Simulation summary

At the MACE-MPA-0 (machine-learned potential) level, orthorhombic Sc2InAlN4 (Pmmm, orthorhombic) (remark: doubtful: the cell and its end members may not have kept one structure) shows a mixing enthalpy with respect to Pmmm Sc3AlN4 and Pmmm In3AlN4 of 5.107 meV atom⁻¹.
At the PBEsol0 level, orthorhombic ScIn2AlN4 (Pmmm, orthorhombic) (remark: doubtful: it includes the strain energy of another functional's geometry) shows a mixing enthalpy with respect to Pmmm Sc3AlN4 and Pmmm In3AlN4 of 38.35 meV atom⁻¹.